First-principles data

HSE06 predicts that bismuth on the tungsten site (Bi_{W}) (next to 5 S and 1 Te) in a sheet of ordered WS₁.₅Te₀.₅ (1 in 12) (remark: doubtful) has an ionization energy of 5.8 eV. HSE06 gives Na₂ThAs₂ in P-3m1 a formation energy of -1.0 eV/atom.